Task: estimate the PBEsol ΔSCF on r2SCAN geometries result for the Hf_In-Vac_Ga associate in InGaZnO4 (P2/m) (Ga and Zn ordered in rows, charge -2, on the In site with 6 O at 2.15 to 2.21 Å, atom: O with 1 Hf at 1.97 Å and 2 In at 2.12 to 2.15 Å, 2.0 Å from the defect) (remark: such values missed their lab check).
Answer: O 1s BE shift referenced to the same crystallographic site in the pristine host -1.20 eV and O 1s core-level shift with respect to the site-averaged pristine bulk value -1.33 eV

Task: estimate the HSE06 ΔSCF on r2SCAN geometries result for an O atom (neighbours Zn at 1.97 Å (which has 4 O), In at 2.13 Å (5 O), In at 2.19 Å (5 O), In at 2.22 Å (5 O)) in amorphous In-Ga-Zn oxide (In:Ga:Zn = 2:1:1) (defect-free, quenched sample 1) (remark: not checked against measurements; a learned potential made the glass).
Answer: oxygen 1s core-level binding energy minus its mean value in the film without defects 0.47 eV

Q: What does PBEsol ΔSCF on HSE06 geometries give for an O atom (bonded to 1 Si at 1.65 Å, 1 Ga at 1.90 Å and 1 Zn at 2.17 Å; bonded to the added Si; 3.9 Å into the amorphous InGaZn4O7 from the interface) at Si on Zn's site with added H (charge +1; 2.6 Å into the amorphous InGaZn4O7 from the interface) in a stack of amorphous Al2O3 on amorphous InGaZn4O7 (remark: atoms' shifts narrowly missed their lab check; one small model of the interface; includes a wider rearrangement of the stack)?
A: The EB − ⟨EB⟩ for O 1s (average taken inside the amorphous InGaZn4O7 without the defect) is 1.80 eV, the O 1s ΔBE (initial-state part, ref. mean BE inside a-InGaZn4O7 without the defect) is 1.13 eV and the screening contribution to the O 1s binding-energy shift with respect to the average inside the a-InGaZn4O7 without the defect is 0.67 eV.

Task: estimate the r2SCAN ΔSCF result for the Ta_In defect in bixbyite In2O3 (Ia-3) (charge +2, on the In site with 6 O at 2.13 to 2.23 Å, atom: O with 1 Ta at 1.97 Å and 3 In at 2.25 to 2.37 Å, 2.0 Å from the defect) (remark: such values missed their lab check).
Answer: EB(O 1s) − EB(O 1s, perfect crystal) 1.26 eV, O 1s initial-state CLS vs. defect-free bulk 1.24 eV and final-state relaxation contribution to the O 1s BE shift from the perfect-lattice value 0.02 eV

Task: estimate the r2SCAN ΔSCF on r2SCAN+rVV10 geometries result for an O atom (in C2H4O2; bonded to C, and to Si of the surface) of reacted acetic acid (inserted into a surface Si-Si bond) on (2×1)-reconstructed Si(100) surface with one Si–OH and one Si–H per dimer, all Si–OH on the same side of the row (coverage 0.85 per nm²) (remark: not checked against measurements; other products may be lower).
Answer: chemical shift ΔEb of the oxygen 1s binding energy relative to oxygen bonded to carbon in AcOH vapour -2.00 eV, initial-state component of the O 1s binding energy shift with respect to O bound to C in gaseous AcOH 0.64 eV and screening term in ΔEB(O 1s) relative to C-bound O in AcOH(g) -2.64 eV

Q: What does HSE06 ΔSCF on r2SCAN geometries give for the O atom (of those within 4 Å) whose 1s level changes most at an O vacancy holding two H (charge 0) in a-In–Ga–Zn–O with cation ratio In:Ga:Zn = 5:1:6 (remark: not checked against measurements; a learned potential made the glass; some sites include a lasting rearrangement of the glass)?
A: The site-averaged O 1s CLS (4 sites, site BE minus mean O BE in the defect-free film) is -0.21 eV, the O 1s core-level shift (CLS) from the mean O 1s BE of the defect-free film, minimum across 4 sites is -0.48 eV, the maximum ΔEB(O 1s) over 4 sites, referenced to the mean for O in the defect-free film is 0.07 eV and the site-to-site variation (1σ) in the O 1s core-level shift across 4 sites is 0.25 eV.

Q: What does r2SCAN ΔSCF on HSE06 geometries give for the mean line of the regular O atoms inside the amorphous SiO2 in a stack of orthorhombic-phase (100) Hf0.5Zr0.5O2 on top of a-SiO2 (remark: one small model of the interface; the alloy is an ordered stand-in; includes this model's interface dipole)?
A: The ΔEB(O 1s) relative to the average in the orthorhombic Hf0.5Zr0.5O2 interior is 1.93 eV.

Task: estimate the r2SCAN ΔSCF result for the Vac_O-H_i associate in ordered Hf0.5Zr0.5O2 (Pc) (polar orthorhombic phase, Hf and Zr in alternate (001) planes, charge -1, on the O site with 2 Hf at 2.13 to 2.25 Å and 2 Zr at 2.13 to 2.26 Å, atom: O with 1 Hf at 2.10 Å and 2 Zr at 2.14 to 2.15 Å, 4.2 Å from the defect) (remark: such values missed their lab check).
Answer: O 1s BE shift referenced to the same crystallographic site in the pristine host -0.43 eV, O 1s core-level shift with respect to the site-averaged pristine bulk value -0.65 eV, initial-state O 1s binding-energy shift with respect to the corresponding site in the pristine crystal -0.32 eV and final-state relaxation contribution to the O 1s BE shift from the perfect-lattice value at the same site -0.11 eV

Q: What does PBEsol ΔSCF on r2SCAN+rVV10 geometries give for an O atom (bonded to 3 W of the surface) of reacted acetic acid (split into C2H4O (on W) and O (on W)) on uncovered (110) face of tungsten (coverage 0.88 per nm²) (remark: not checked against measurements; other products may be lower)?
A: The ΔEB(O 1s) relative to C-bonded O in AcOH gas with the surface's pre-adsorption work function added is -2.59 eV.

Task: estimate the PBEsol ΔSCF on r2SCAN+rVV10 geometries result for an O atom (bonded to C and Si, and to Hf of the surface; one of 2 alike) of intact adsorbed Si(nPr)(OMe)3 on hydroxyl-covered monoclinic HfO2(-111) with OH densities of 2.3 nm⁻² (terminal) and 2.3 nm⁻² (bridging) (coverage 0.76 per nm²) (remark: not checked against measurements).
Answer: core-level O 1s binding-energy shift (relative to O bonded to C and Si in gaseous Si(nPr)(OMe)3) -0.85 eV

Task: estimate the PBEsol ΔSCF on r2SCAN+rVV10 geometries result for an O atom (in C10H14IrO4; bonded to C; accepting 2 H bonds from O) of the adsorbed product of the step O-H* + Ir(acac)3 → O-Ir(acac)2* + Hacac on hydroxylated α-Al2O3 (0001) facet with bridge-bonded OH at a surface concentration of 15.3/nm² (coverage 0.73 per nm²) (remark: not checked against measurements; the product may have lower forms).
Answer: core-level O 1s binding-energy shift (relative to O bonded to C and Ir in gaseous Ir(acac)3) -2.22 eV

Q: What does RPBE ΔSCF on r2SCAN+rVV10 geometries give for an O atom (bonded to 3 Ru of the surface) of the adsorbed product of the step RuO4 → RuO3* + O* on bare Ru(0001) (coverage 0.99 per nm²) (remark: not checked against measurements; the product may have lower forms)?
A: The ΔEB(O 1s) relative to Ru-bonded O in RuO4 gas with the surface's pre-adsorption work function added is -3.90 eV.

Q: What does r2SCAN ΔSCF on r2SCAN+rVV10 geometries give for an O atom (in C12H15HfO; bonded to H and Hf; accepting 2 H bonds from O) of the adsorbed product of the step O-Hf(MeCp)2(OMe)* + H2O + H2O → O-Hf(MeCp)2(OH)* + MeOH + H2O (earlier: Hf(MeCp)2Me(OMe) binds at O-H and loses Me as CH4) on α-cristobalite SiO2(101) with 4.9 Q³ silanols/nm² (coverage 0.61 per nm²) (remark: not checked against measurements; the product may have lower forms)?
A: The EB(O 1s) − EB(O 1s of O bonded to 2 H in gas-phase H2O) is -2.43 eV, the initial-state contribution to the O 1s core-level shift relative to O bonded to 2 H in gas-phase H2O is 0.50 eV and the screening term in ΔEB(O 1s) relative to O bound to 2 H in H2O(g) is -2.93 eV.

Task: estimate the PBEsol ΔSCF on r2SCAN geometries result for the Vac_O defect in tetragonal GeO2 (charge +2, atom: O with 3 Ge at 1.82 to 2.14 Å, 2.2 Å from the defect) (remark: such values missed their lab check).
Answer: EB(O 1s) − EB(O 1s, perfect crystal) 1.12 eV

Task: estimate the HSE06 ΔSCF on r2SCAN geometries result for an O atom (neighbours In at 2.10 Å (which has 6 O), In at 2.11 Å (6 O), Zn at 2.20 Å (4 O), Zn at 2.22 Å (4 O); 2.58 Å from the defect) at interstitial H (charge -1; as H on metal; nearest metals Zn at 1.7 Å, Zn at 1.8 Å, Zn at 1.9 Å, In at 3.3 Å and In at 3.3 Å) in a-In–Ga–Zn–O with cation ratio In:Ga:Zn = 5:1:3 (remark: not checked against measurements; a learned potential made the glass; usually not the lowest form at this charge; without the cell's charged background, about 0.2 eV higher per unit of positive charge).
Answer: oxygen 1s core-level binding energy minus its mean value in the film without defects -0.79 eV

Task: estimate the PBEsol ΔSCF on r2SCAN+rVV10 geometries result for an O atom (bonded to C; O-C 1.16 Å; one of 2 alike) of intact adsorbed Ni(CO)4 on clean NiAl(110) surface (coverage 1.08 per nm²) (remark: not checked against measurements; partly dissociated, with a bond stretched by over 18%; at best metastable, as a reacted form is lower).
Answer: ΔEB(O 1s) relative to C-bonded O in Ni(CO)4 gas with the surface's pre-adsorption work function added -3.73 eV

Task: estimate the LAK ΔSCF on r2SCAN geometries result for an O atom (neighbours Ga at 1.91 Å (which has 4 O), Ga at 1.98 Å (5 O), In at 2.27 Å (6 O), In at 2.40 Å (3 O); 2.51 Å from the defect) at an O vacancy holding one H (charge -1; as H on metal; the missing O was bonded to 2 In and 1 Ga; nearest metals In at 1.4 Å, In at 1.9 Å, Ga at 2.2 Å, In at 3.4 Å and In at 3.4 Å) in In-Ga-O in the amorphous phase (In:Ga at. ratio 2:1) (remark: not checked against measurements; a learned potential made the glass; metals trap two of the electrons, and in HSE06 such forms are almost never as stable as charge +1; without the cell's charged background, about 0.2 eV higher per unit of positive charge).
Answer: oxygen 1s core-level binding energy minus its mean value in the film without defects 0.28 eV

Task: estimate the r2SCAN ΔSCF on r2SCAN+rVV10 geometries result for an O atom (in C2H5O3Zn; bonded to 2 O) of the adsorbed product of the step O-ZnEt* + O3 → O-Zn(OOOEt)* (earlier: ZnEt2 binds at O-H and loses Et as C2H6) on hydroxylated wurtzite ZnO(0001) (5.6 bridging OH/nm²) (coverage 0.92 per nm²) (remark: not checked against measurements; the slab has an unscreened polarization field; the product may have lower forms; less sure, as electrons probably drifted into a level that the hole pulls down).
Answer: core-level O 1s binding-energy shift (relative to O bonded to 2 O in gaseous O3) -10.12 eV and final-state (screening) part of the O 1s shift (relative to O bonded to 2 O in gaseous O3) -2.88 eV

Q: What does r2SCAN ΔSCF on HSE06 geometries give for an O atom (bonded to 2 Si at 1.59 to 1.61 Å with an angle of 148°; 1.6 Å into the amorphous SiO2 from the Si/SiO2 interface at the channel's lower face) in a stack of Al2O3/SiO2 on Si(001) (remark: atoms' shifts narrowly missed their lab check; one small model of the interface)?
A: The O 1s core-level shift relative to the mean binding energy inside the amorphous SiO2 on the channel's top face is -0.54 eV.

Q: What does HSE06 ΔSCF give for an O atom (bonded to 2 Si at 1.62 Å with an angle of 126°; 2.5 Å from the defect's centre; 2.5 Å into the amorphous SiO2 from the Si/SiO2 interface at the channel's upper face) at an O vacancy (charge 0; 2.5 Å into the amorphous SiO2 from the Si/SiO2 interface at the channel's upper face) in a stack of film of HfO2 on SiO2-covered Si(110) (remark: atoms' shifts narrowly missed their lab check; one small model of the interface)?
A: The O 1s binding energy shift with respect to the same atom without the defect is -0.33 eV.

Q: What does PBEsol ΔSCF on r2SCAN geometries give for the Vac_O defect in MgO (Fm-3m) (charge +2, atom: O with 6 Mg at 2.06 to 2.19 Å, 2.9 Å from the defect) (remark: such values missed their lab check)?
A: The EB(O 1s) − EB(O 1s, perfect crystal) is 0.85 eV.

Q: What does PBEsol ΔSCF on r2SCAN geometries give for an added O atom (bonded to 4 Ti at 1.90 to 1.91 Å; 3.2 Å into the electrode from the electrode's outer plane) at interstitial O (3.2 Å into the electrode from the electrode's outer plane) in a stack of amorphous Al2O3 between TiN(001) electrodes with 5.2 more O per nm² (remark: atoms' shifts narrowly missed their lab check; one small model of the interface; the stack has a lower, rebuilt form; the shift's zero is unsure by a few tenths of an eV; includes this model's interface dipole)?
A: The O 1s binding energy shift with respect to the average in defect-free amorphous Al2O3 at 3–5.5 Å from the metal is -0.14 eV, the O 1s ΔBE, initial-state part (ref. mean line 3–5.5 Å from the metal in defect-free a-Al2O3) is 1.65 eV and the final-state term of ΔEB(O 1s) relative to the mean EB at 3–5.5 Å from the metal in defect-free amorphous Al2O3 is -1.79 eV.

Q: What does HSE06 ΔSCF on r2SCAN geometries give for an O atom (neighbours In at 2.07 Å (which has 5 O), Zn at 2.08 Å (4 O), In at 2.17 Å (5 O); 2.79 Å from the defect) at an O vacancy holding one H (charge +1; as H on metal; the missing O was bonded to 3 In and 1 Ga; nearest metals Ga at 1.9 Å, In at 2.2 Å, In at 2.4 Å, In at 2.5 Å and Ga at 3.4 Å) in a-In–Ga–Zn–O with cation ratio In:Ga:Zn = 2:1:2 (remark: not checked against measurements; a learned potential made the glass; without the cell's charged background, about 0.2 eV higher per unit of positive charge)?
A: The oxygen 1s core-level binding energy minus its mean value in the film without defects is -0.49 eV.

Q: What does HSE06 ΔSCF on r2SCAN geometries give for an O atom (neighbours Zn at 1.94 Å (which has 4 O), Zn at 1.97 Å (4 O), In at 2.13 Å (6 O); 2.43 Å from the defect) at an O vacancy (charge +2; the missing O was bonded to 4 In; nearest metals In at 2.1 Å, In at 2.3 Å, In at 2.3 Å, In at 2.6 Å and Zn at 3.0 Å) in amorphous In-Zn oxide (In:Zn = 1:1) (remark: not checked against measurements; a learned potential made the glass; without the cell's charged background, about 0.2 eV higher per unit of positive charge)?
A: The oxygen 1s core-level binding energy minus its mean value in the film without defects is -0.70 eV.